Calculated properties

crystal & symmetry & theory & result & measured \\
\hline
AlTi₂Te₄ & C2/m, #12 & r²SCAN & volume per atom 25.5 Å^3/atom & - \\
ScZr₆Zn & Amm2, #38 & r²SCAN & volumetric mass density 6.11 g/cm^3 & - \\
pyrochlore Y₂Zr₂O₇ & - & r²SCAN & B/G 1.83; longitudinal wave speed cL 7.50 km/s; sound velocity vT (shear mode) 4.22 km/s; average acoustic velocity 4.69 km/s; Debye temperature TD 592 K; κ_min 1.6 W m⁻¹ K⁻¹ & - \\
C32H28Cu2N4O12 & P-1 & r2SCAN+rVV10 & main component Vzz of the EFG tensor at Cu -10.6 ×10²¹ V/m²; Cu-site field-gradient asymmetry parameter 0.13; magnitude of e²qQ/h at the Cu site 56.4 MHz; frequency of the uppermost Cu NQR line 28.3 MHz & - \\
CuCrRhSe₄ & Imma, #74 & r²SCAN & g(EF) 0.42 per eV per atom & - \\
HfO₂ & C2/m, #12 & HSE06 & calculated minimum vertical gap between the valence and conduction bands 6.57 eV; calculated band gap including spin-orbit coupling 6.18 eV; calculated SOC-corrected minimum direct gap 6.57 eV & HfO2 (amorphous): band gap = 5.7 eV (electron energy loss spectroscopy); HfO2 (phase not stated): smallest direct gap = 5.9 eV \\
C12H19N3O4 & Pc & r2SCAN+rVV10 & effective mass of electrons 14.00 m₀ & - \\
Rb₂NaMoF₆ & Fm3̄m, #225 & r2SCAN+U shifted to the HSE06 gap & direct absorption edge (α = 10 μm⁻¹) 8.34 eV; direct absorption coefficient at 589 nm 0.00 per μm; maximum theoretical PV efficiency for a 0.5-micrometer-thick absorber (direct absorption only) 0.0 % & - \\